First-principles data

Sn2SbTe [P4/nmm] by r²SCAN+rVV10 => cell volume per atom 29.8 Å3/atom
Ba5Ir4As4Br2F4 [I4/mmm] by r²SCAN+rVV10 => calculated band gap E_g 0.00 eV
Ni6PtO8 (nickel platinum oxide) [Fm-3m] by r2SCAN => maximum local moment m_max 1.59 μ_B, saturation magnetization 0.00 T, ferromagnetic stabilization energy relative to the lowest competing magnetic order -151.3 meV per magnetic atom
Ba7CuFe8As16O44 [Pm] by r²SCAN+U => bulk modulus B 63 GPa
CaAl2ThO6 (calcium aluminum thorium oxide) [Pmc2_1], (100) surface by r2SCAN => γ_surf 1.47 J m-2
intermetallic CaScNiGa3 [I-4m2] by r2SCAN => modulus of rigidity (G) 30 GPa, modulus of elasticity in tension 79 GPa
Zr9C6As4 [C2/m] by r2SCAN => enthalpy of formation -0.99 eV atom⁻¹
Cu5Nb4O12 (copper niobium oxide) [C2/m] by r2SCAN => bulk modulus B 120 GPa
intermetallic W2Au [Cmme] by r2SCAN => magnetization M 0.00 μB per atom
NaBa31Ti7PN32 [P1] by r²SCANh => magnetization M 0.00 μB per atom
Lu2MgO4 (lutetium magnesium oxide) [Fd-3m] by r2SCAN => cell volume per atom 13.5 Å3/atom
La7YGa8O24 (lanthanum yttrium gallium oxide) [R32], (21-31) surface by r2SCAN => γ_surf 1.28 J m-2
GeSbTe3 [R-3] by r²SCAN+rVV10 => magnetization M 0.00 μB per atom
(101) intermetallic CoPt2 surface [I4/mmm] by r2SCAN => γ_surf 2.09 J m-2
Sc3Hf2TiC4 [P3m1] by r2SCAN => volumetric mass density 6.54 g cm⁻³, E_compound − E_competing phases 29 meV atom⁻¹, cohesion energy 6.79 eV atom⁻¹, total DOS at the Fermi energy 0.43 per eV per atom
Al3TaW3N8 [P63/mmc] by r2SCAN => enthalpy of formation -1.00 eV atom⁻¹
Ag2MgO4 [I41/a] by r2SCAN => enthalpy of formation -0.86 eV atom⁻¹
Li5NbO5 (lithium niobium oxide) [C2/m] by the study of doping limits (r²SCAN, against HSE06's band edges) => CBM energy minus n-type Fermi-level pinning energy 0.03 eV
intermetallic Ca4Ni3Rh3Ga2 [R-3m] by r2SCAN => volumetric mass density 6.39 g cm⁻³, cohesion energy 4.14 eV atom⁻¹, total DOS at the Fermi energy 0.605 per eV per atom
RbYTi2O6 (rubidium yttrium titanium oxide) [P4/mmm] by r²SCAN+rVV10 => cell volume per atom 14.7 Å3/atom
Ti2Co2SnSb (titanium cobalt tin antimonide) [P-4m2] by r2SCAN => enthalpy of formation -0.46 eV atom⁻¹
Zn3CoSe4 (zinc cobalt selenide) [Pmc2_1], (010) surface by r2SCAN => γ_surf 0.38 J m-2
Hf2TaAlC2 (hafnium tantalum aluminum carbide) [P6_3/mmc] by r2SCAN => volumetric mass density 11.22 g cm⁻³, E_compound − E_competing phases 36 meV atom⁻¹, cohesion energy 7.39 eV atom⁻¹, total DOS at the Fermi energy 0.33 per eV per atom
Y3SnN (yttrium tin nitride) [P6_3/mmc], (10-10) surface by r2SCAN => γ_surf 0.86 J m-2